First-principles data

Calculations on a substitutional W impurity at the C site (W_C) in zinc blende SiC (relaxed off-site W, interstitial–vacancy-like configuration, defect charge +4) with DFT-r2SCAN yield a smallest eigenvalue of the on-site force-constant matrix of W of 27.8 eV/Å², an on-site force constant of W along the intermediate principal axis of 39.8 eV/Å² and an on-site IFC of W (stiffest axis) of 39.8 eV/Å².